With GGA-PBEsol, we obtain for FeMn [P4/mmm] (remark: doubtful) a volume per atom of 10.2 A^3/atom. With LDA, we obtain for PbSnSTe [R3m] a volume per atom of 27.3 A^3/atom. With r²SCAN, we obtain for Zr4CN3 [C2/m] a volume per atom of 12.3 A^3/atom. Calculations on LiAgCl2 [P4/mmm] with MACE-MPA-0+D3(BJ) (machine-learned potential) yield a volume per atom of 19.5 A^3/atom. Calculations on VAlO3 [R-3] with GGA-PBEsol yield a volume per atom of 9.2 A^3/atom. With r²SCAN, we obtain for Cd3SeTe2 [Imm2] a volume per atom of 33.0 A^3/atom. With GGA-PBEsol, we obtain for ZnGePAs [R3m] a volume per atom of 21.2 A^3/atom. With GGA-PBE, we obtain for GeSiO4 [C2221] a volume per atom of 15.2 A^3/atom.